crystal  system  functional  remark  result
amorphous indium-zinc oxide (2:1 In:Zn)  O atom (bonded to 1 In and 3 Zn; 3.24 Å from the defect) at an O vacancy (charge +2; the missing O was bonded to 3 In; nearest metals In at 2.2 Å, In at 2.4 Å, In at 2.6 Å, In at 3.2 Å and Zn at 3.3 Å)  HSE06 on r2SCAN geometries  such values missed their lab check; a learned potential made the glass  quadrupole coupling C_Q of ¹⁷O 1.80 MHz
amorphous indium-gallium oxide (1:1 In:Ga)  O atom (bonded to 1 In and 2 Ga at 1.88 to 2.18 Å), no defects, quench #2  r2SCAN  such values missed their lab check; a learned potential made the glass  quadrupole coupling C_Q of ¹⁷O 4.56 MHz; field-gradient asymmetry η 0.47